Calculated properties

OH-terminated amorphous HfO₂ (6.7 OH nm⁻²), inhibitor layer of benzaldehyde (bound by benzaldehyde → benzaldehyde*), 1.19 nm² supercell | r2SCAN+rVV10 (remark: this method missed its lab check on layers' densities and losses; one more molecule would fit; one patch of a glass that a learned potential made; this layer may not form) | saturation coverage, until sites run out or further molecules gain over 0.5 eV less than the first: 0.8 molecules per nm²
amorphous SiO2 with 4.1 OH per nm², inhibitor layer of phenylphosphonic acid (bound by PhPO3H2 + OH* → PC6H6O3* + H2O), 1.45 nm² cell | HSE06-D3(BJ)//r2SCAN+rVV10 (remark: r2SCAN+rVV10 missed its lab check on layers' densities and losses; one patch of a glass that a learned potential made; the slab has a lower form) | saturation coverage, until sites run out or further molecules gain over 0.8 eV less than the first: 3.4 molecules per nm²
bare W(110), inhibitor layer of aniline (bound by aniline → C6H6N* + ½ H2), 1.48 nm² cell | optB88-vdW//r2SCAN+rVV10 (remark: r2SCAN+rVV10 missed its lab check on layers' densities and losses; the full layer's count is a toss-up) | saturation coverage, until sites run out or further molecules gain over 2.0 eV less than the first: 2.7 molecules per nm²
amorphous Al2O3 with 7.2 OH per nm², inhibitor layer of chlorotrimethylsilane (bound by SiMe3Cl + H* → SiC3H9* + HCl), 1.11 nm² cell | ωB97M-V//r2SCAN+rVV10 (remark: r2SCAN+rVV10 missed its lab check on layers' densities and losses; one patch of a glass that a learned potential made; the slab has a lower form) | saturation coverage, until sites run out or further molecules gain over 0.5 eV less than the first: 2.7 molecules per nm²
TiN(111), with a full layer of O in the places of the next N, and H on one O in three, inhibitor layer of trimethoxy(propyl)silane (bound by Si(nPr)(OMe)3 + H* → SiC5H13O2* + CH4O), 1.62 nm² cell | rev-vdW-DF2//r2SCAN+rVV10 (remark: r2SCAN+rVV10 missed its lab check on layers' densities and losses) | saturation coverage, until sites run out or further molecules gain over 0.5 eV less than the first: 1.8 molecules per nm²
amorphous Si₃N₄ with 4.3 NH₂ and 4.3 NH per 100 Å² of surface, inhibitor layer of 1-octanethiol (bound by OctSH + NH2* → C8H17S* + NH3), 1.16 nm² supercell | r2SCAN+rVV10 (remark: this method missed its lab check on layers' densities and losses; one patch of a glass that a learned potential made; the slab has a lower form; this layer may not form) | saturation coverage, until sites run out or further molecules gain over 0.6 eV less than the first: 3.4 molecules per nm²
OH-terminated amorphous Ta₂O₅ (4.7 OH nm⁻²), inhibitor layer of (dimethylamino)trimethylsilane (bound by SiMe3(NMe2) + H* → SiC3H9* + C2H7N), 1.27 nm² supercell | HSE06-D3(BJ)//r2SCAN+rVV10 (remark: r2SCAN+rVV10 missed its lab check on layers' densities and losses; one patch of a glass that a learned potential made; the slab has a lower form) | saturation coverage, until sites run out or further molecules gain over 0.9 eV less than the first: 3.9 molecules per nm²
bare copper(111), inhibitor layer of pyridine (bound by pyridine → C5H4N* + ½ H2), 1.48 nm² supercell | RPBE//r2SCAN+rVV10 (remark: r2SCAN+rVV10 missed its lab check on layers' densities and losses; the full layer is unfavourable at 200 °C and 100 Pa) | saturation coverage, until sites run out or further molecules gain over 0.5 eV less than the first: 3.4 molecules per nm²
bare molybdenum(110), inhibitor layer of ethanol (bound by EtOH → C2H5O* + ½ H2), 1.54 nm² supercell | optB88-vdW//r2SCAN+rVV10 (remark: r2SCAN+rVV10 missed its lab check on layers' densities and losses) | saturation coverage, until sites run out or further molecules gain over 1.3 eV less than the first: 5.9 molecules per nm²
AlN(0001), with NH2 on three in four of the top Al atoms and NH3 on the rest, inhibitor layer of butylphosphonic acid (bound by BuPO3H2 → PC4H10O3* + H*), 1.00 nm² cell | optB88-vdW//r2SCAN+rVV10 (remark: r2SCAN+rVV10 missed its lab check on layers' densities and losses; the polar slab has an unscreened field; this layer may not form) | saturation coverage, until sites run out or further molecules gain over 0.5 eV less than the first: 4.0 molecules per nm²
bare ruthenium(0001), inhibitor layer of trimethylamine (bound by NMe3 → C3H8N* + ½ H2), 1.57 nm² supercell | optB88-vdW//r2SCAN+rVV10 (remark: r2SCAN+rVV10 missed its lab check on layers' densities and losses) | saturation coverage, until sites run out or further molecules gain over 1.1 eV less than the first: 3.2 molecules per nm²